Simulation summary

monoclinic ScAlGe (C2/m, No. 12)
functional: PBEsol
ΔEf: -0.58 eV atom⁻¹

tetragonal Pd6ZnSi (I4/mmm, No. 139)
functional: vdW-DF2
remark: doubtful: it includes the strain energy of another functional's geometry
ΔEf: -0.15 eV atom⁻¹